{"formula": "SrLaZn2Si2", "sg": "P-3m1", "case": "(11-20) surface, 6.3 Å film", "xc": "HISS", "calculated VBM–CBM gap [eV]": 0.0}
{"formula": "BaSrAg2Zn2", "sg": "P-3m1", "case": "neutral Zn vacancy, 24-atom cell", "xc": "r²SCAN+SOC", "near-Fermi-level density of states (DOS, window half-width ≈ 0.4 eV) [states/eV per atom]": 0.624}
{"formula": "RhV2C", "sg": "P63/mmc", "xc": "r²SCAN+SOC", "near-Fermi-level density of states (DOS, window half-width ≈ 0.4 eV) [states/eV per atom]": 0.724}
{"formula": "CsSbF4", "sg": "C2", "case": "(1 0 0) surface, 11.3 Å slab", "xc": "mBEEF", "VBM depth below vacuum [eV]": 7.2}
{"formula": "CoMg2Br6", "sg": "P-31m", "case": "isolated sheet, 1 monolayer", "xc": "vdW-DF2", "calculated VBM–CBM gap [eV]": 0.5}
{"formula": "Al7P2As5", "sg": "Cm", "xc": "HSE06 hybrid DFT", "calculated largest Eg near the Fermi energy [eV]": 2.088, "calculated HOMO-LUMO energy gap ΔEHL [eV]": 2.088}
{"formula": "CsPbBr3", "sg": "Cmcm", "case": "Cl substituting for Br (4-fold site), 1 in 18", "xc": "SevenNet-l3i5+D3(BJ) (machine-learned potential)", "energy of substitution [eV]": -0.2}
{"formula": "InWO4", "sg": "P21/c", "case": "(0 0 1) surface, 10.6 Å slab", "xc": "HSE06 hybrid DFT", "remark": "doubtful: it includes the strain energy of another functional's geometry", "surface formation energy [J/m^2]": 0.2}